Calculated properties

[LAK on r2SCAN geometries] amorphous InGaZnO₄ generated with a cooling rate of 3 K/ps, Ga atom (bonded to 5 O; 3.55 Å from the defect) at an O vacancy holding one H (charge -1; as H on metal; the missing O was bonded to 2 In, 1 Ga and 1 Zn; nearest metals Zn at 1.7 Å, Ga at 1.7 Å, In at 2.0 Å, In at 2.3 Å and Zn at 3.2 Å) (remark: such values missed their lab check; a learned potential made the glass; it may ionize in a larger cell; metals trap two of the electrons, and in HSE06 such forms are almost never as stable as charge +1): quadrupole interaction constant C_Q of the ⁷¹Ga nucleus = 10.0 MHz